Simulation summary

Within a photovoltaic cell's simulation (drift-diffusion, with HSE06's gap and AMSET on r2SCAN's bands), Al2 As3 In1 [Imm2] (light: lamp, lifetime: 1, gap: HSE06, bands: semilocal) is found to have a photovoltaic efficiency η under lamplight of 26.0 %, an open-circuit voltage (V_OC) under the lamp of 0.90 V, a J_sc/P_in under the lamp of 365 mA/W and a PV cell fill factor in lamplight of 79 %.

chalcopyrite lithium indium telluride [I-42d] (light: lamp, lifetime: 1, gap: HSE06, bands: semilocal, shift: -0.3) was studied in a photovoltaic cell's simulation (drift-diffusion from r2SCAN and HSE06, with an input set by hand) (remark: with an input set by hand), where its photovoltaic efficiency η under lamplight equals 28.4 %, its open-circuit voltage (V_OC) under the lamp equals 0.83 V, its J_sc/P_in under the lamp equals 444 mA/W and its PV cell fill factor in lamplight equals 77 %.